Relaxed structures from a DFT study of interstitial H near the interface of orthorhombic HfO2(100) on amorphous SiO2

They can include metastable forms and reference structures, such as a clean host or a free molecule. Learned potentials proposed many of the starting structures, and made any amorphous part.

A periodic cell (HHf50O174Si37, charge +1), relaxed in r2SCAN:
262
Lattice="11.2608 0 0 0.0512 11.2991 0 0 0 25.829" pbc="T T T"
O 9.646 7.984 0.009
O 11.161 10.233 0.027
O 6.705 1.083 0.136
O 2.88 6.02 0.166
O 4.944 7.635 0.209
O 9.275 1.917 0.3
O 0.352 6.779 0.318
O 7.243 8.854 0.263
O 4.864 4.154 0.405
O 2.448 10.925 0.377
Hf 2.399 1.85 0.948
Hf 9.076 4.127 0.959
Hf 1.096 4.973 0.974
Hf 3.546 9.308 1.093
Hf 11.25 8.589 1.191
Hf 4.62 5.876 1.302
Hf 6.808 10.696 1.261
Hf 10.426 0.621 1.439
Hf 5.867 2.801 1.353
Hf 8.195 7.389 1.407
O 8.758 10.714 1.746
O 4.22 1.601 1.778
O 10.868 3.692 1.84
O 6.559 6.192 1.873
O 1.856 8.424 1.877
O 0.952 1.093 2.446
O 7.666 3.322 2.41
O 2.016 3.393 2.43
O 5.311 10.051 2.389
O 8.861 5.591 2.569
O 4.154 7.873 2.638
O 9.891 7.907 2.554
O 6.46 1.016 2.718
O 3.195 5.565 2.651
O 10.997 10.197 2.669
O 0.715 6.111 2.939
O 5.282 4.009 3.018
O 7.477 8.639 2.989
O 3.017 10.668 3.013
O 9.765 1.623 3.115
Hf 4.592 0.513 3.601
Hf 0.26 2.843 3.613
Hf 7.034 5.1 3.641
Hf 2.417 7.301 3.61
Hf 9.241 9.665 3.711
Hf 7.915 1.81 4.014
Hf 3.413 4.06 4.014
Hf 10.264 6.283 4.016
Hf 5.632 8.557 3.959
Hf 1.262 10.838 3.976
O 3.476 1.961 4.451
O 10.293 4.219 4.513
O 5.794 6.495 4.472
O 1.237 8.746 4.491
O 8.058 11.054 4.521
O 0.502 1.286 5.015
O 7.261 3.557 5.045
O 9.521 8.078 5.045
O 5.039 10.316 5.01
O 2.729 5.806 5.108
O 1.663 3.537 5.21
O 8.427 5.808 5.195
O 3.915 8.05 5.235
O 10.668 10.341 5.245
O 6.141 1.295 5.299
O 4.644 4.244 5.718
O 0.162 6.507 5.727
O 6.908 8.787 5.684
O 2.449 11.041 5.715
O 9.114 2.018 5.756
Hf 2.288 1.794 6.266
Hf 9.061 4.072 6.279
Hf 4.546 6.323 6.265
Hf 0.067 8.6 6.254
Hf 6.816 10.854 6.267
Hf 10.314 0.629 6.598
Hf 5.826 2.866 6.65
Hf 1.35 5.111 6.65
Hf 8.077 7.398 6.582
Hf 3.631 9.637 6.602
O 6.389 6.196 7.102
O 1.905 8.509 7.122
O 4.103 1.724 7.176
O 10.888 3.946 7.157
O 8.632 10.778 7.154
O 0.825 1.127 7.584
O 9.858 7.926 7.626
O 5.388 10.196 7.639
O 7.602 3.42 7.7
O 3.139 5.632 7.678
O 8.742 5.658 7.814
O 4.259 7.934 7.837
O 10.991 10.167 7.798
O 6.492 1.146 7.941
O 1.977 3.369 7.91
O 0.757 6.227 8.345
O 7.491 8.515 8.333
O 9.729 1.725 8.42
O 5.229 3.928 8.42
O 3.06 10.764 8.367
Hf 4.715 0.632 8.936
Hf 0.175 2.867 8.927
Hf 6.914 5.192 8.888
Hf 2.492 7.393 8.859
Hf 9.183 9.698 8.856
Hf 1.21 10.781 9.13
Hf 10.159 6.397 9.163
Hf 7.889 1.911 9.324
Hf 3.404 4.018 9.329
Hf 5.671 8.662 9.275
O 1.199 8.722 9.641
O 5.662 6.562 9.676
O 10.263 4.322 9.809
O 8.212 11.201 9.934
O 3.498 1.94 9.965
O 0.607 1.213 10.099
O 2.708 5.807 10.239
O 9.55 8.135 10.216
O 5.119 10.422 10.236
O 10.654 10.336 10.332
O 7.258 3.695 10.388
O 8.365 5.949 10.371
O 3.856 8.158 10.514
O 6.139 1.443 10.592
O 1.577 3.524 10.601
O 4.615 4.274 11.045
O 11.245 6.536 11.007
O 6.951 8.903 10.957
O 9.095 2.19 11.136
O 2.239 10.807 11.099
Hf 4.437 6.37 11.422
Hf 0.121 8.632 11.413
Hf 2.154 1.548 11.487
Hf 9.001 4.253 11.461
Hf 6.707 10.916 11.636
Hf 9.95 0.407 11.652
Hf 1.218 5.25 11.829
Hf 8.201 7.53 11.82
Hf 5.882 3.029 12.077
O 6.356 6.314 12.148
O 1.809 8.201 12.285
Hf 3.338 9.466 12.261
O 10.799 3.974 12.5
O 0.272 1.47 12.614
O 8.44 11.02 12.559
O 2.998 5.778 12.81
O 3.464 1 12.925
O 9.864 8.156 12.868
O 10.974 10.288 12.906
O 8.762 5.779 12.955
O 5.164 10.336 13.045
O 6.083 1.248 13.102
O 4.598 7.704 13.148
O 1.889 3.269 13.23
O 7.451 3.769 13.199
Si 0.276 2.867 13.399
O 7.275 8.226 13.541
O 4.538 3.4 13.578
Si 6.08 7.189 13.555
Si 4.778 0.493 13.737
O 0.787 5.829 13.764
Si 10.316 9.262 13.988
Si 7.796 5.121 14.1
O 2.722 9.849 14.142
Si 2.271 6.101 14.296
Si 3.15 3.493 14.352
O 6.471 5.97 14.611
O 0.317 8.71 14.822
O 11.023 2.704 14.881
Si 1.9 8.904 15.14
O 9.19 9.612 15.109
O 2.877 4.863 15.159
O 2.549 7.416 15.168
O 4.741 0.654 15.372
O 2.815 2.327 15.444
O 8.702 4.948 15.436
O 0.374 0.296 15.97
Si 11.035 1.767 16.19
Si 4.061 1.8 16.317
O 9.524 7.343 16.384
O 5.01 3.137 16.481
O 9.476 1.593 16.608
Si 9.417 5.762 16.635
Si 9.221 8.932 16.588
O 1.838 9.51 16.667
O 10.783 5.004 17.048
Si 0.606 10.445 17.124
O 7.462 3.138 17.284
O 0.53 2.605 17.355
O 7.791 9.079 17.415
O 10.448 9.652 17.387
Si 5.974 3.577 17.682
O 3.659 1.387 17.843
Si 8.637 2.197 17.832
O 8.585 5.605 18.027
Si 11.042 3.809 18.121
O 6.006 5.17 18.112
O 0.97 11.26 18.481
O 7.963 1 18.671
O 9.641 3.155 18.718
Si 7.264 5.866 18.833
Si 7.062 8.916 18.873
O 5.532 2.774 19.007
O 5.454 9.072 19.155
Si 4.232 1.851 19.301
O 0.651 4.335 19.346
O 7.243 7.36 19.336
O 1.273 6.92 19.675
O 10.008 0.029 19.935
Si 8.428 0.099 19.929
O 7.812 9.932 19.878
Si 0.346 10.956 19.937
O 4.722 0.559 20.111
O 0.499 9.375 20.12
H 8.335 4.42 20.261
O 7.53 4.972 20.323
O 3.287 2.677 20.351
Si 1.161 5.456 20.36
O 3.064 8.768 20.386
Si 1.534 8.251 20.573
Si 4.67 8.811 20.58
O 2.634 5.116 20.905
O 0.977 0.507 21.111
O 5.084 4.387 21.128
O 7.998 0.874 21.258
O 5.169 7.448 21.312
Si 3.556 3.911 21.397
O 0.17 5.531 21.643
Si 4.683 0.201 21.695
Si 6.527 4.588 21.731
O 5.081 9.934 21.68
O 1.098 7.929 22.1
O 7.274 3.261 22.178
O 3.255 0.456 22.329
Si 7.251 1.646 22.419
Si 1.685 0.704 22.538
O 5.739 1.113 22.52
O 6.532 5.812 22.749
Si 0.463 6.615 22.83
Si 5.449 7.054 22.864
O 3.434 3.674 22.995
O 1.418 2.192 23.117
O 4.097 6.655 23.621
O 1.227 10.922 23.638
O 10.357 6.762 23.665
O 6.17 8.23 23.718
O 8.099 1.429 23.768
O 1.631 6.181 23.837
Si 2.542 2.873 24.119
Si 2.829 6.947 24.646
O 3.329 1.745 24.936
O 2.666 8.481 25.116
Si 5.867 8.684 25.232
Si 1.143 11.081 25.231
Si 7.906 1.932 25.272
Si 10.149 6.438 25.261
O 1.896 3.596 25.473
O 10.642 4.792 25.51
O 7.413 3.435 25.598
O 5.192 10.108 25.604
O 0.587 1.251 25.749
O 8.596 5.894 25.794

A periodic cell (HHf50O174Si37, net moment 1 μB), relaxed in r2SCAN:
262
Lattice="11.2608 0 0 0.0512 11.2991 0 0 0 25.829" pbc="T T T"
O 9.637 7.99 0.015
O 11.149 10.242 0.038
O 6.693 1.096 0.128
O 2.867 6.023 0.147
O 4.929 7.65 0.221
O 9.258 1.912 0.279
O 0.34 6.78 0.32
O 7.234 8.854 0.285
O 4.847 4.151 0.417
O 2.441 10.928 0.369
Hf 2.4 1.854 0.935
Hf 9.068 4.125 0.945
Hf 1.088 4.968 0.947
Hf 3.541 9.3 1.067
Hf 11.243 8.591 1.19
Hf 6.797 10.708 1.241
Hf 5.871 2.801 1.347
Hf 4.608 5.883 1.285
Hf 10.413 0.628 1.431
Hf 8.193 7.388 1.411
O 8.745 10.716 1.747
O 4.217 1.601 1.777
O 10.861 3.69 1.831
O 6.548 6.188 1.869
O 1.85 8.43 1.877
O 0.942 1.099 2.446
O 7.665 3.328 2.412
O 2.013 3.401 2.425
O 5.313 10.059 2.383
O 8.856 5.593 2.572
O 4.146 7.887 2.64
O 9.89 7.91 2.557
O 6.458 1.024 2.714
O 3.203 5.574 2.652
O 10.987 10.204 2.671
O 0.715 6.114 2.942
O 5.284 3.997 3.031
O 7.478 8.623 3.007
O 3.011 10.68 3.02
O 9.758 1.629 3.113
Hf 4.587 0.519 3.594
Hf 0.259 2.849 3.604
Hf 7.026 5.104 3.638
Hf 2.411 7.307 3.606
Hf 9.232 9.669 3.71
Hf 7.91 1.817 4.011
Hf 3.413 4.066 4.01
Hf 10.263 6.286 4.013
Hf 5.626 8.565 3.954
Hf 1.255 10.847 3.972
O 3.471 1.966 4.452
O 10.29 4.223 4.513
O 5.789 6.5 4.473
O 1.234 8.752 4.492
O 8.053 11.06 4.521
O 0.497 1.295 5.017
O 7.26 3.565 5.048
O 9.52 8.084 5.047
O 5.035 10.324 5.008
O 2.727 5.813 5.108
O 1.661 3.545 5.211
O 8.424 5.813 5.197
O 3.913 8.059 5.238
O 10.663 10.348 5.248
O 6.138 1.303 5.3
O 4.64 4.251 5.722
O 0.159 6.512 5.728
O 6.902 8.794 5.688
O 2.44 11.048 5.72
O 9.11 2.024 5.758
Hf 2.284 1.802 6.265
Hf 9.059 4.079 6.279
Hf 4.544 6.331 6.264
Hf 0.064 8.608 6.254
Hf 6.812 10.862 6.266
Hf 10.313 0.637 6.599
Hf 5.825 2.875 6.65
Hf 8.075 7.406 6.581
Hf 3.627 9.646 6.6
Hf 1.35 5.119 6.65
O 6.386 6.202 7.103
O 1.903 8.516 7.122
O 4.099 1.734 7.176
O 10.885 3.955 7.16
O 8.63 10.786 7.152
O 0.823 1.137 7.589
O 9.855 7.934 7.626
O 5.383 10.207 7.635
O 7.601 3.429 7.703
O 3.138 5.642 7.68
O 8.739 5.666 7.816
O 4.256 7.945 7.839
O 10.991 10.177 7.802
O 6.49 1.157 7.941
O 1.974 3.38 7.916
O 0.756 6.237 8.345
O 7.489 8.524 8.331
O 9.728 1.734 8.423
O 5.228 3.934 8.423
O 3.056 10.773 8.371
Hf 4.712 0.645 8.937
Hf 0.172 2.877 8.933
Hf 6.913 5.201 8.892
Hf 2.49 7.404 8.862
Hf 9.178 9.708 8.858
Hf 1.208 10.794 9.137
Hf 10.158 6.405 9.165
Hf 7.887 1.922 9.329
Hf 3.405 4.025 9.336
Hf 5.67 8.673 9.275
O 1.2 8.736 9.643
O 5.661 6.572 9.675
O 10.263 4.331 9.813
O 8.201 11.211 9.923
O 3.491 1.947 9.969
O 0.601 1.224 10.111
O 2.708 5.817 10.241
O 9.55 8.144 10.213
O 5.125 10.434 10.227
O 10.648 10.349 10.335
O 7.26 3.707 10.394
O 8.366 5.957 10.376
O 3.857 8.169 10.519
O 6.138 1.458 10.593
O 1.583 3.533 10.613
O 4.618 4.285 11.044
O 11.244 6.545 11.004
O 6.953 8.914 10.952
O 9.095 2.2 11.14
O 2.237 10.818 11.113
Hf 4.436 6.381 11.426
Hf 0.115 8.642 11.415
Hf 2.151 1.562 11.504
Hf 9.001 4.265 11.476
Hf 6.705 10.928 11.631
Hf 9.961 0.422 11.663
Hf 1.216 5.263 11.836
Hf 8.197 7.537 11.824
Hf 5.893 3.049 12.092
O 6.353 6.325 12.143
O 1.803 8.202 12.283
Hf 3.325 9.47 12.282
O 10.805 3.984 12.5
O 8.44 11.034 12.548
O 0.272 1.486 12.633
O 2.997 5.796 12.816
O 3.468 1.023 12.932
O 9.862 8.164 12.862
O 10.974 10.29 12.906
O 8.763 5.79 12.966
O 5.158 10.348 13.034
O 6.083 1.261 13.099
O 7.467 3.782 13.213
O 4.598 7.709 13.158
O 1.884 3.279 13.263
Si 0.264 2.883 13.427
O 7.269 8.236 13.532
O 4.545 3.439 13.573
Si 6.082 7.189 13.561
Si 4.781 0.501 13.74
O 0.785 5.856 13.754
Si 10.306 9.268 13.99
Si 7.819 5.13 14.137
O 2.703 9.855 14.153
Si 2.264 6.135 14.299
Si 3.166 3.515 14.364
O 6.477 5.973 14.607
O 0.302 8.713 14.826
O 10.955 2.74 14.889
O 9.165 9.621 15.08
O 2.866 4.889 15.16
O 2.526 7.443 15.19
Si 1.874 8.936 15.175
O 4.748 0.635 15.368
O 2.878 2.357 15.463
O 8.716 4.973 15.472
O 0.435 0.414 15.97
Si 4.121 1.8 16.333
Si 11.099 1.888 16.264
O 5.115 3.09 16.489
O 9.384 7.381 16.468
Si 9.16 8.989 16.588
O 11.023 5.274 16.733
Si 9.486 5.78 16.665
O 1.79 9.579 16.684
O 9.634 1.632 16.844
Si 0.557 10.543 17.118
O 0.684 2.821 17.269
O 7.547 2.94 17.346
O 10.415 9.721 17.336
O 7.742 9.239 17.376
Si 0.83 4.405 17.605
Si 6.096 3.505 17.705
O 3.687 1.377 17.846
O 6.235 5.087 18.027
Si 8.654 2.02 18.052
O 8.851 5.374 18.104
O 0.764 0.099 18.476
O 7.96 0.678 18.63
Si 7.091 8.836 18.83
Si 7.477 5.706 18.897
O 5.562 2.74 19.027
O 7.414 7.287 19.049
O 0.443 4.494 19.21
O 5.487 8.963 19.154
Si 4.266 1.822 19.316
O 9.386 2.679 19.327
H 9.947 3.46 19.303
O 1.307 6.928 19.675
O 0.675 9.413 20.009
O 7.815 9.733 19.962
Si 0.314 10.967 19.953
Si 8.433 11.22 19.994
O 4.717 0.507 20.114
O 10.01 11.12 20.133
Si 1.091 5.461 20.328
O 3.307 2.628 20.364
O 7.493 5.067 20.374
O 3.147 8.681 20.453
Si 1.595 8.25 20.566
Si 4.754 8.744 20.603
O 2.538 5.016 20.856
O 0.955 0.53 21.111
O 5.048 4.425 21.114
O 7.857 0.749 21.254
O 5.282 7.398 21.332
Si 3.559 3.901 21.375
Si 6.566 4.605 21.613
O 0.131 5.558 21.628
Si 4.68 0.148 21.701
O 5.136 9.893 21.686
O 7.174 3.215 22.135
O 1.049 7.969 22.073
O 3.231 0.349 22.324
Si 7.186 1.633 22.384
Si 1.679 0.677 22.529
O 5.677 1.08 22.565
O 6.506 5.7 22.815
Si 0.436 6.644 22.802
Si 5.5 6.973 22.882
O 3.413 3.687 22.986
O 1.433 2.161 23.127
O 4.094 6.681 23.615
O 1.194 10.911 23.64
O 8.064 1.433 23.738
O 10.347 6.787 23.668
O 6.213 8.164 23.747
O 1.613 6.215 23.81
Si 2.551 2.871 24.102
Si 2.823 6.954 24.62
O 3.341 1.756 24.943
O 2.654 8.483 25.12
Si 7.89 1.94 25.235
Si 5.874 8.671 25.225
Si 1.13 11.084 25.227
Si 10.14 6.445 25.253
O 1.889 3.593 25.462
O 10.634 4.794 25.499
O 7.404 3.439 25.605
O 5.197 10.102 25.585
O 0.582 1.255 25.752
O 8.594 5.898 25.799

A periodic cell (HHf50O174Si37, net moment 1 μB), relaxed in r2SCAN:
262
Lattice="11.2608 0 0 0.0512 11.2991 0 0 0 25.829" pbc="T T T"
O 9.657 7.981 0.015
O 11.178 10.218 0.024
O 6.715 1.078 0.132
O 2.894 6.014 0.157
O 4.954 7.627 0.212
O 9.286 1.914 0.299
O 0.367 6.781 0.315
O 7.251 8.849 0.259
O 4.871 4.149 0.398
O 2.462 10.92 0.38
Hf 2.402 1.845 0.955
Hf 9.085 4.127 0.962
Hf 1.111 4.981 0.994
Hf 3.561 9.304 1.103
Hf 11.26 8.583 1.201
Hf 4.629 5.866 1.306
Hf 6.815 10.691 1.26
Hf 10.432 0.615 1.441
Hf 5.876 2.799 1.35
Hf 8.201 7.387 1.411
O 8.765 10.711 1.74
O 4.227 1.599 1.772
O 10.877 3.693 1.841
O 6.567 6.189 1.871
O 1.869 8.419 1.875
O 0.958 1.089 2.443
O 7.671 3.32 2.408
O 2.021 3.386 2.433
O 5.318 10.046 2.389
O 3.18 5.56 2.635
O 8.868 5.588 2.568
O 4.164 7.865 2.644
O 9.895 7.905 2.558
O 6.465 1.013 2.71
O 11.002 10.195 2.67
O 0.715 6.113 2.935
O 5.282 4.022 3.005
O 7.484 8.639 2.987
O 3.025 10.666 3.011
O 9.771 1.621 3.109
Hf 4.603 0.511 3.607
Hf 0.263 2.841 3.619
Hf 7.043 5.098 3.646
Hf 2.427 7.301 3.621
Hf 9.248 9.662 3.722
Hf 7.919 1.809 4.016
Hf 3.417 4.062 4.014
Hf 10.267 6.282 4.023
Hf 5.643 8.555 3.971
Hf 1.269 10.835 3.982
O 3.486 1.964 4.445
O 10.297 4.218 4.513
O 5.805 6.492 4.474
O 1.244 8.746 4.486
O 8.062 11.052 4.52
O 0.507 1.285 5.013
O 7.263 3.554 5.035
O 9.525 8.076 5.047
O 5.047 10.314 5.012
O 2.738 5.804 5.1
O 1.669 3.536 5.206
O 8.432 5.805 5.195
O 3.925 8.046 5.239
O 10.676 10.339 5.247
O 6.139 1.292 5.283
O 9.115 2.015 5.75
O 4.647 4.244 5.712
O 0.176 6.51 5.715
O 6.917 8.783 5.687
O 2.462 11.041 5.707
Hf 2.292 1.791 6.268
Hf 9.062 4.07 6.289
Hf 4.562 6.318 6.279
Hf 0.07 8.601 6.262
Hf 6.82 10.864 6.28
Hf 10.314 0.633 6.615
Hf 8.079 7.392 6.599
Hf 3.64 9.638 6.61
Hf 5.812 2.855 6.652
Hf 1.356 5.112 6.651
O 6.403 6.191 7.115
O 1.912 8.522 7.116
O 4.101 1.706 7.175
O 10.894 3.947 7.154
O 8.639 10.775 7.153
O 0.842 1.113 7.578
O 9.861 7.932 7.626
O 5.401 10.185 7.643
O 7.57 3.428 7.676
O 3.143 5.63 7.666
O 8.779 5.644 7.806
O 4.264 7.929 7.836
O 10.997 10.167 7.801
O 6.501 1.144 7.922
O 1.974 3.368 7.912
O 0.764 6.261 8.312
O 7.497 8.514 8.338
O 9.742 1.738 8.404
O 5.214 3.903 8.423
O 3.073 10.751 8.366
Hf 4.743 0.617 8.944
Hf 0.175 2.871 8.929
Hf 6.954 5.144 8.906
Hf 2.494 7.39 8.855
Hf 9.183 9.708 8.866
Hf 1.223 10.784 9.126
Hf 10.18 6.413 9.171
Hf 3.407 3.996 9.342
Hf 5.679 8.626 9.286
Hf 7.889 1.975 9.357
O 1.216 8.728 9.644
O 5.656 6.533 9.68
O 10.46 4.41 9.873
O 3.499 1.909 9.957
O 8.252 11.206 9.967
O 0.612 1.213 10.091
O 2.679 5.797 10.218
O 9.545 8.149 10.226
O 5.112 10.391 10.242
O 8.371 5.952 10.341
O 10.674 10.338 10.327
O 7.068 3.716 10.51
O 3.844 8.138 10.519
O 6.126 1.408 10.594
O 1.615 3.486 10.624
O 11.273 6.602 11.003
O 6.952 8.892 10.96
O 9.08 2.181 11.144
O 4.533 4.253 11.085
O 2.246 10.802 11.102
Hf 8.965 4.205 11.38
Hf 4.418 6.341 11.417
Hf 0.134 8.653 11.415
Hf 2.154 1.545 11.484
Hf 9.916 0.39 11.636
Hf 6.707 10.906 11.633
Hf 1.161 5.226 11.788
Hf 8.208 7.511 11.82
Hf 5.852 3.024 12.108
O 6.337 6.311 12.141
O 1.804 8.237 12.323
Hf 3.351 9.459 12.251
O 10.767 3.963 12.496
O 0.246 1.458 12.605
O 8.429 11.011 12.585
O 2.942 5.774 12.788
O 3.471 1.018 12.93
O 8.729 5.771 12.931
O 9.865 8.154 12.877
O 10.961 10.299 12.908
O 6.091 1.236 13.119
O 4.578 7.691 13.149
O 5.158 10.333 13.056
O 1.86 3.249 13.247
O 7.417 3.744 13.253
Si 0.246 2.858 13.377
Si 6.067 7.186 13.544
O 7.263 8.224 13.533
O 4.509 3.417 13.628
Si 4.778 0.493 13.741
O 0.73 5.838 13.731
Si 10.304 9.271 13.982
Si 7.776 5.118 14.081
O 2.735 9.863 14.154
Si 2.213 6.105 14.262
Si 3.108 3.502 14.364
O 6.457 5.976 14.607
O 0.302 8.745 14.844
O 11.004 2.697 14.877
O 2.509 7.41 15.148
Si 1.898 8.912 15.125
O 9.18 9.631 15.107
O 2.793 4.871 15.157
O 4.737 0.671 15.379
O 8.678 4.973 15.44
O 2.792 2.342 15.48
O 0.403 0.293 15.969
Si 11.063 1.754 16.163
Si 4.063 1.82 16.319
O 9.466 7.37 16.437
O 5.008 3.162 16.479
O 9.513 1.571 16.636
Si 9.368 5.786 16.643
Si 9.2 8.972 16.59
O 1.847 9.498 16.672
O 10.792 5.039 16.974
Si 0.62 10.433 17.125
O 7.458 3.121 17.259
O 0.526 2.609 17.351
O 7.78 9.188 17.406
O 10.447 9.673 17.385
Si 5.969 3.628 17.672
Si 8.56 2.116 17.767
O 3.676 1.405 17.852
Si 11.146 3.896 18.028
O 6.069 5.205 18.056
O 8.64 5.528 18.073
O 0.975 11.267 18.477
O 7.941 0.981 18.684
O 9.659 3.148 18.696
Si 7.311 5.822 18.926
Si 7.072 8.923 18.863
O 5.544 2.809 18.993
O 7.316 7.378 19.246
O 5.466 9.074 19.161
Si 4.258 1.874 19.306
H 9.192 3.741 19.318
O 0.623 4.38 19.331
O 1.283 6.935 19.672
O 10.007 0.054 19.906
O 7.818 9.923 19.9
Si 0.346 10.963 19.934
Si 8.424 0.085 19.96
O 4.772 0.589 20.112
O 0.498 9.383 20.112
O 3.291 2.682 20.348
O 7.487 4.993 20.31
Si 1.181 5.481 20.372
O 3.07 8.779 20.386
Si 1.542 8.267 20.575
Si 4.682 8.812 20.585
O 2.648 5.108 20.874
O 0.96 0.507 21.118
O 5.091 4.367 21.162
O 8.007 0.893 21.262
O 5.179 7.451 21.309
Si 3.577 3.913 21.407
Si 6.597 4.62 21.635
O 0.191 5.535 21.646
Si 4.699 0.214 21.695
O 5.08 9.944 21.677
O 1.092 7.94 22.095
O 7.262 3.271 22.194
O 3.256 0.475 22.296
Si 7.253 1.681 22.427
Si 1.689 0.705 22.541
O 5.754 1.1 22.538
O 6.548 5.802 22.734
Si 0.471 6.624 22.838
Si 5.477 7.028 22.857
O 3.39 3.685 22.998
O 1.397 2.185 23.123
O 4.111 6.652 23.611
O 1.252 10.911 23.638
O 10.368 6.766 23.67
O 6.177 8.223 23.715
O 8.112 1.429 23.767
O 1.649 6.193 23.828
Si 2.523 2.873 24.125
Si 2.854 6.948 24.643
O 3.315 1.738 24.927
O 2.687 8.481 25.112
Si 5.875 8.674 25.229
Si 1.159 11.07 25.235
Si 7.917 1.931 25.271
Si 10.159 6.436 25.267
O 1.891 3.592 25.485
O 10.654 4.795 25.516
O 7.422 3.431 25.604
O 5.202 10.1 25.604
O 0.594 1.238 25.746
O 8.606 5.892 25.795
